DFT results

- cubic CaTi3N4 in Pm-3m: r2SCAN+rVV10 formation energy -1.6 eV per atom
- orthorhombic Co2TaTe2 in Pbam: r2SCAN+rVV10 formation energy -0.3 eV per atom
- monoclinic NiPdGa in C2/m: DFT-r2SCAN formation energy -0.4 eV per atom
- cubic Ni2ZrAl in Fm-3m: DFT-r2SCAN formation energy -0.6 eV per atom
- Y4NiRh3 in Pm: DFT-r2SCAN formation energy -0.7 eV per atom
- hexagonal SmAgSi in P-62m: DFT-r2SCAN formation energy -0.6 eV per atom
- rhombohedral Ga2Zr5N3 in R-3m: DFT-r2SCAN formation energy -1.4 eV per atom
- monoclinic LaBi7Si8O28 in C2: r2SCANh formation energy -2.4 eV per atom